compound  space group  system  method  remark  result  experiment
Al2 Ca1 Si2  P-3m1  biaxially strained by +3% in the (0001) plane, cell otherwise fixed  SevenNet-0 (machine-learned potential)  without LO-TO splitting  highest phonon wavenumber at q = 0 (without LO–TO splitting) 320 cm^-1  -
Pb2 Se1 Te1  R-3m  -  AM05  -  volume per atom 32 Å³/atom  -
C1 Si7  Cm  -  GFN1-xTB (tight binding)  -  volume per atom 19 Å³/atom  -
GeSiO4  P2  -1.5% uniaxial strain along [001]  DFT-r2SCAN  doubtful  hole effective mass (harmonic mean over directions) 4.520 mₑ  -
Cd3AlGaSnO8  Cm  +1% biaxial strain in the (010) plane  DFT-PBE  -  E<sub>strained</sub> − E<sub>unstrained</sub> 1.657 meV atom⁻¹; mean in-plane normal stress in the tension-positive convention 2.191 GPa  -
O2 Sn1  P6<sub>2</sub>22  -  rSCAN  doubtful: it includes the strain energy of another functional's geometry  ΔE<sub>f</sub> -1.4 eV atom⁻¹  O2 Sn1 (tetragonal, P42/mnm): formation enthalpy = -580.7 kJ/mol (298 K)
Al1 Ga3 In2 N6  P31m  -  DFT-PBEsol  -  ΔE<sub>f</sub> -0.5 eV atom⁻¹  -
C8 Ge1 Si7  P3m1  -  SevenNet-0 (machine-learned potential)  -  Voigt–Reuss–Hill shear modulus 119.8 GPa; Hill Young's modulus E<sub>H</sub> 300.0 GPa; elastic constant C<sub>11</sub> 379.3 GPa; elastic constant C<sub>12</sub> 142.7 GPa; elastic constant C<sub>13</sub> 93.08 GPa; elastic constant C<sub>33</sub> 405.1 GPa  -
Cs1 Nb1 O3  P4mm  -  DFT-r2SCAN  doubtful: it includes the strain energy of another functional's geometry  ΔE (vs. Amm2 phase) -80.03 meV atom⁻¹  -
Si2 Ta2 Ti3 W1  Pm  -  DFT-PBEsol  -  near-Fermi-level density of states (DOS, window half-width ≈ 0.2 eV) 1.222 states/eV per atom  -
Nb<sub>2</sub>CGe MAX phase  P6<sub>3</sub>/mmc  -  DFT (LDA)  doubtful: it includes the strain energy of another functional's geometry  ΔE<sub>f</sub> -0.6 eV atom⁻¹  -
As2 Ga3 P1  Cc  -  DFT-PBEsol  -  ΔE<sub>f</sub> -0.3 eV atom⁻¹  -
Ge5 N8 Zr1  R-3m  -  DFT (LDA)  -  hole effective mass (harmonic mean over directions) 0.465 mₑ  -
Ni1 Pd1  R-3m  -  DFT-PBEsol  -  near-Fermi-level density of states (DOS, window half-width ≈ 0.2 eV) 1.532 states/eV per atom; average v<sub>F</sub> 2.982 10⁵ m/s; spin polarization near the Fermi level -74.08 %; maximum local spin moment 0.790 μ_B  -
Al1 Ga1 S3  Cc  -1.5% biaxial strain parallel to (001)  DFT-PBEsol  -  volume per atom 21 Å³/atom  -
O6 Sn1 Sr2 Ti1  P4/mmm  P4/mmm symmetry prior to optimization  DFT-r2SCAN  -  ΔE<sub>f</sub> -3.0 eV atom⁻¹  -